Computed values

At the r²SCAN+rVV10 with HSE06 band edges level, the cubic MgAg(110)/cubic Cu3NbSe4(110) interface (remark: this method failed a lab check: a barrier's change between two metals on one substrate) shows an electron barrier of 0.59 eV and a hole barrier of 1.56 eV.